We ran r2SCAN on r2SCAN+rVV10 geometries on a C atom (bonded to 3 H and C; one of 8 alike) of intact adsorbed Ti(OiPr)4 on bare (0001) surface of α-Al2O3 (θ = 0.73 nm⁻²) and found that its initial-state Bader charge of C (no core hole) is -0.01 e, its C Bader charge (core-hole state, incl. hole charge) is -1.11 e, its gain in QTAIM electron population of the adsorbate due to the core hole (exaggerates the charge transfer) is 0.13 and its CLS_max − CLS_min for C 1s over like atoms (initial state) is 0.60 eV.

When a C atom (bonded to H and 2 N) of intact adsorbed imidazole on (2×2)-O_hcp/Ru(0001) at θ_O = 0.25 (θ = 0.99 nm⁻²) is calculated with r2SCAN on r2SCAN+rVV10 geometries, the initial-state Bader charge of C (no core hole) is 1.08 e, the C Bader charge (core-hole state, incl. hole charge) is -0.23 e and the gain in QTAIM electron population of the adsorbate due to the core hole (exaggerates the charge transfer) is 0.67.